Computed values

At the PBEsol on HSE06 geometries level, La on Hf's site next to Nb on Hf's site in monoclinic HfO2 (space group P21/c) (charge +1, spin 1/2, about C1 symmetry, nucleus: Hf with 7 O at 2.00 to 2.42 Å, 2.2 Å from the atom with the most spin) (remark: the isotropic part lacks core polarization) shows an isotropic hyperfine coupling constant of ¹⁷⁷Hf of -16.2 MHz and a dipolar ¹⁷⁷Hf hyperfine coupling constant T (A∥ = a_iso + 2T) of -0.94 MHz.